Calculated properties

When Pd3Ni3GeSi2 (No. 174) is calculated with DFT (PBE), the formation energy is -0.6 eV atom⁻¹.
We ran PBE+U on TbVO4 (I41/amd) and found that its formation energy is -3.2 eV atom⁻¹.
We ran PET-OMat-S (machine-learned potential) on MgCdSSe (No. 25) and found that its formation energy is -1.0 eV atom⁻¹.
When stishovite (SiO2) (P42/mnm) is calculated with LAK, the formation energy is -2.8 eV atom⁻¹. When it is measured, the formation enthalpy is -874.4 kJ/mol (stishovite, 298 K).
When W3TaO8 (P2/m) is calculated with r2SCAN meta-GGA, the formation energy is -2.2 eV atom⁻¹.
We ran DFT (PBE) on WTiSi4 (No. 67) and found that its formation energy is -0.4 eV atom⁻¹.
When AuGaSeTe (No. 164) is calculated with DFT-LDA, the formation energy is 0.0 eV atom⁻¹.
When RuAgO3 (Fd-3m) is calculated with r2SCAN meta-GGA (remark: doubtful: it includes the strain energy of another functional's geometry), the formation energy is -0.7 eV atom⁻¹.
When Nd2HgSiO6 (P4/mmm) is calculated with DFT (PBEsol), the formation energy is -2.2 eV atom⁻¹.
When Ta2Nb4C3 (No. 12) (C2/m order with 44% unlike pairs) is calculated with DFT-LDA, the formation energy is -0.6 eV atom⁻¹.
We ran r2SCAN meta-GGA on MgInGaSnN4 (No. 6) and found that its formation energy is -0.4 eV atom⁻¹.
When Pb2SbCl (P3m1) is calculated with r2SCAN meta-GGA, the formation energy is -0.5 eV atom⁻¹.
When ScAlN2 (No. 12) is calculated with SevenNet-0 (machine-learned potential), the formation energy is -1.5 eV atom⁻¹.
When In6As5N (No. 157) is calculated with DFT (PBEsol), the formation energy is -0.1 eV atom⁻¹.
We ran DFT (PBE) on SrCu2Ga (No. 166) and found that its formation energy is -0.3 eV atom⁻¹.
When Zr2Ta3NbN6 (P-6m2) is calculated with SevenNet-l3i5 (machine-learned potential), the formation energy is -1.3 eV atom⁻¹.
When Al5P4As (Cm) is calculated with DFT (PBEsol), the formation energy is -0.5 eV atom⁻¹.
When Ti5SnN6 (No. 12) is calculated with PET-OMat-S (machine-learned potential), the formation energy is -1.2 eV atom⁻¹.
We ran PET-OMat-S (machine-learned potential) on MgCd3S3Se (No. 160) and found that its formation energy is -0.8 eV atom⁻¹.
We ran MACE-MPA-0 (machine-learned potential) on SbAlPAs (P3m1) (remark: doubtful: it relaxed to a cell whose proportions differ from the given one's by over 8%) and found that its formation energy is -0.1 eV atom⁻¹.
When TaTiC2 (P-6m2) is calculated with PET-OMat-S (machine-learned potential), the formation energy is -0.6 eV atom⁻¹.
We ran DFT (PBEsol) on Li6MgI8 (No. 225) and found that its formation energy is -1.4 eV atom⁻¹.
When InGa3N4 (No. 156) is calculated with MACE-MPA-0 (machine-learned potential), the formation energy is -0.3 eV atom⁻¹.
We ran DFT (PBEsol) on TaMoCo2 (No. 65) and found that its formation energy is 0.0 eV atom⁻¹.
When Cs2KVF6 (R-3m) is calculated with PBE+U, the formation energy is -3.2 eV atom⁻¹.
When sphalerite zinc telluride is calculated with r2SCAN meta-GGA, the formation energy is -0.6 eV atom⁻¹. In the lab, it shows a formation enthalpy of -28.5 kcal/mol (298 K).
When In2Ga2AlP5 (C222) is calculated with PBEsol+D3(BJ) (remark: doubtful: it includes the strain energy of another functional's geometry), the formation energy is -0.3 eV atom⁻¹.
We ran r2SCAN meta-GGA on HfZr2TiSe8 (No. 115) and found that its formation energy is -1.2 eV atom⁻¹.
When FeCoPtNi (No. 47) is calculated with MS2 (remark: doubtful: it includes the strain energy of another functional's geometry), the formation energy is -0.2 eV atom⁻¹.
We ran DFT (PBEsol) on PbSnZr2O6 (No. 123) and found that its formation energy is -2.4 eV atom⁻¹.
When TiMoCSi (No. 160) is calculated with DFT (PBEsol), the formation energy is -0.5 eV atom⁻¹.
When AuSbSe2 (R3m) is calculated with MACE-MPA-0 (machine-learned potential), the formation energy is -0.1 eV atom⁻¹.